Computed values

Crystal & Case & Theory & Remark & Harmonic wavenumber [cm-1] \\
\hline
amorphous SiO2 with 4.1 OH/nm² & band of the O-H stretch of hydrogen-bonded OH bonded to Si (the lower in wavenumber of 2 such; one mode per cell) at the reacting site before the step O-H* + (O)2Hf(C5H5)(NMe2)* → (O)3Hf(C5H5)* + HNMe2 (earlier: HfCp(NMe2)3 binds at O-H and loses NMe2 as HNMe2, then the grafted group loses NMe2 as HNMe2 to another O-H), 1.5 nm² cell & rev-vdW-DF2 & such values missed their lab check in r2SCAN+rVV10; one small patch, and a learned potential made the glass & 3261 \\